First-principles data

## InAlTe<sub>2</sub> (I4/mcm)
PET-OMat-S (machine-learned potential) results
lowest zone-center optical phonon frequency (negative if imaginary): -25.82 1/cm